DFT results

Crystal  Case  Theory  Remark  Electronic reaction energy [eV]  Reaction free energy with each gas at 1 bar (200 °C) [eV]  Reaction free energy with each gas at 1 bar (300 °C) [eV]  Reaction free energy with each gas at 1 bar (400 °C) [eV]
the reaction 2 Al(C2H5)3(g) + 1/3 Ru3(CO)12(g) → RuAl2(s) + 6 C2H4(g) + 4 CO(g) + 3 H2(g)  -  optB88-vdW//rev-vdW-DF2  this method missed its lab check, putting depositions too far uphill  6.57  -1.24  -2.64  -4.02
reaction Ir(acac)3(g) + 3 chd(g) → Ir(s) + 7/2 C6H6(g) + 6 CH3CHO(g)  acac: acetylacetonate, chd: 1,3-cyclohexadiene  optB88-vdW//rev-vdW-DF2  this method missed its lab check, putting depositions too far uphill  0.72  -4.26  -5.18  -6.10
reaction Hf(N(CH3)2)4(g) + 1/2 Si2H6(g) → HfSi(s) + 4 CH3NCH2(g) + 7/2 H2(g)  -  optB88-vdW//rev-vdW-DF2  this method missed its lab check, putting depositions too far uphill  5.11  0.63  -0.16  -0.95
reaction 1/2 [CoCl2]2(g) + 3 SiH3CH3(g) → CoSi2(s) + SiCl2(g) + 9/2 H2(g) + 3 CH3(g)  -  optB88-vdW//rev-vdW-DF2  this method missed its lab check, putting depositions too far uphill  4.25  0.92  0.34  -0.25
reaction Cu(hfac)2(g) + 16/3 NH3(g) → Cu(s) + 3 C2H2(g) + 4 CO(g) + 8/3 N2(g) + 12 HF(g)  hfac: hexafluoroacetylacetonate  RPBE//rev-vdW-DF2  this method missed its lab check, putting depositions too far uphill  5.13  -7.50  -9.86  -12.22
the reaction Ni(CH2CHCH2)2(g) + 12 O3(g) → Ni(s) + 6 CO2(g) + 5 H2(g) + 12 O2(g)  -  r2SCAN+rVV10//rev-vdW-DF2  this method missed its lab check, putting depositions too far uphill  -45.59  -52.43  -53.74  -55.03
the reaction Ru(hfac)2(CO)2(g) + 12 O3(g) + 5 H2(g) → Ru(s) + 6 CO2(g) + 6 CO(g) + 12 O2(g) + 12 HF(g)  hfac: hexafluoroacetylacetonate  optB88-vdW//rev-vdW-DF2  this method missed its lab check, putting depositions too far uphill  -40.15  -53.48  -56.29  -59.05
reaction 19/2 TiSi(s) + TiCpCl3(g) → 19/4 TiSi2(s) + 5 TiC(s) + 3/4 TiCl4(g) + 5/2 H2(g)  -  r2SCAN+rVV10//rev-vdW-DF2  this method missed its lab check, putting depositions too far uphill  -2.04  -3.94  -4.19  -4.45
reaction AlH(CH3)2(g) → 1/4 Al4C3(s) + H2(g) + 5/4 CH4(g)  -  RPBE//rev-vdW-DF2  this method missed its lab check, putting depositions too far uphill  -0.99  -1.39  -1.45  -1.52
reaction 13/5 Ti5Si3(s) + SiCl4(g) → 11/5 Ti5Si4(s) + 2 TiCl2(s)  -  RPBE//rev-vdW-DF2  not checked against measurements  -1.51  -0.33  -0.11  0.12
reaction Rh(acac)3(g) + SiHCl3(g) + 5/2 H2(g) → RhSi(s) + 3 CH3CCH(g) + 3 CH2CO(g) + 3 HCl(g) + 3 H2O(g)  acac: acetylacetonate  rev-vdW-DF2  this method missed its lab check, putting depositions too far uphill  9.99  3.24  1.94  0.65
reaction ZrBr4(g) + 4 SiH3CH3(g) → ZrSi2(s) + 2 SiBr2(g) + 4 H2(g) + 4 CH4(g)  -  r2SCAN+rVV10//rev-vdW-DF2  this method missed its lab check, putting depositions too far uphill  2.57  -0.08  -0.63  -1.17
reaction Co(Me-amd)2(g) + 2 HCHO(g) → Co(s) + 2 C2H2(g) + 4 HCN(g) + 2 CO(g) + 7 H2(g)  Me-amd: N,N'-dimethylacetamidinate  RPBE//rev-vdW-DF2  this method missed its lab check, putting depositions too far uphill  10.33  0.65  -0.98  -2.62
the reaction Ni(iPr-amd)2(g) + Al(CH3)3(g) → NiAl(s) + 2 CH3CH(CH3)NC(CH3)NC(CH3)CH3(g) + 3/2 C2H4(g) + 5/2 H2(g)  iPr-amd: N,N'-diisopropylacetamidinate  r2SCAN+rVV10//rev-vdW-DF2  this method missed its lab check, putting depositions too far uphill  1.46  -1.72  -2.26  -2.81
reaction Cu(hfac)2(g) + 2 Al(C2H5)3(g) → CuAl2(s) + 3/2 CF3CHCHC(CF3)O(g) + 6 C2H4(g) + 5/2 CO(g) + H2(g) + 3 HF(g)  hfac: hexafluoroacetylacetonate  optB88-vdW//rev-vdW-DF2  this method missed its lab check, putting depositions too far uphill  5.70  -2.89  -4.51  -6.10
reaction TiCpCl3(g) + SiCl4(g) + 4 H2(g) → TiSi(s) + CpH(g) + 7 HCl(g)  -  RPBE//rev-vdW-DF2  this method missed its lab check, putting depositions too far uphill  5.67  4.15  3.83  3.51